Calculated properties

PET-OMat-S (machine-learned potential) run on Ti6CSb (R-3, rhombohedral), Sn_{Sb} center, 1 in 4 finished: substitution energy = 0.27 eV
rVV10 run on PtSn2TiSe8 (P3m1, trigonal), Ta_{Sn} center (site 1 of 2), 1 in 6 (remark: doubtful) finished: substitution energy = -1.28 eV
PBEsol run on Pd2ScMg2 (P-3m1, trigonal), Ag_{Mg} center, 1 in 12 finished: substitution energy = 0.47 eV
HSE06 run on ordered Rb0.5K1.5CuAs (Pm, monoclinic), Ag_{Cu} center, 1 in 8 (remark: doubtful: it includes the strain energy of another functional's geometry) finished: substitution energy = -0.03 eV
r2SCAN run on CaNb3O6 (Immm), Se substituting for O (site 3 of 3), 1 in 24 finished: substitution energy = 5.08 eV
r2SCAN run on Ga4Ag2PdBa (R-3m, rhombohedral), Cu_{Pd} center, 1 in 4 finished: substitution energy = 1.23 eV
LDA run on LaO2 (Immm, orthorhombic), Zr_{La} center, 1 in 10 finished: substitution energy = 0.49 eV
WC run on In5AlP6 (Pmm2), Hg substituting for In (site 2 of 3), 1 in 10 (remark: doubtful: it includes the strain energy of another functional's geometry) finished: substitution energy = 1.36 eV
r2SCAN run on ordered In0.8Al0.2P0.2Sb0.8 (Cm, monoclinic), Sn_{In} center (site 2 of 4), 1 in 12 finished: substitution energy = 1.07 eV
MS1 run on β-Nb2C (P-31m), Ti substituting for Nb, 1 in 18 (remark: doubtful: it includes the strain energy of another functional's geometry) finished: substitution energy = -0.10 eV
PBEsol run on AlGa3La3 (P-1, triclinic), Sr_{La} center (next to 4 Al and 7 Ga), 1 in 12 finished: substitution energy = 0.59 eV
LDA run on ordered LaGa0.5Al2.5 (Amm2, orthorhombic), Si_{Ga} center, 1 in 4 (remark: doubtful: it includes the strain energy of another functional's geometry) finished: substitution energy = 0.01 eV